## tetragonal CrPd₅Te (chromium palladium telluride) [P4/mmm, tetragonal], at 4 GPa
DFT-r2SCAN results
change in volume: -2.581 %

## In5Ga3N4As4 [R3m]
PET-MAD-S 1.6 (machine-learned potential) results
formation energy: -0.07 eV per atom

## orthorhombic Ga₅N₂P₂As [Imm2, orthorhombic], +2% uniaxial strain along [010], other dimensions held
DFT-PBEsol results
electron effective mass: 0.06 electron masses

## monoclinic Ba-Mg-Ag-Au compound BaMgAg₂Au₃ [C2, monoclinic]
HSE12s results
calculated band gap: 0.00 eV

## Sc4TiAsTe2 [P2/m]
r²SCAN+rVV10 results
remark: not the ground state
density of states within about 0.2 eV of the Fermi level: 0.535 states/eV per atom
spin polarisation near the Fermi level: -10.86 %
largest spin moment on one atom: 1.824 μB

## tetragonal TiLa₂N₂Se₂ [I4/mmm, tetragonal]
DFT-PBEsol results
lowest optical phonon at the zone centre (negative if imaginary): -387.1 cm⁻¹

## triclinic Sn₆H₁₆O₄P₂ [P-1, triclinic], -0.75% biaxial strain in the (100) plane
DFT-r2SCAN results
hole mass (harmonic mean over directions): 1.369 m_e

## monoclinic ordered Mg₀.₄Cd₀.₄Zn₀.₂O [Cm, monoclinic]
B1WC results
calculated band gap: 2.17 eV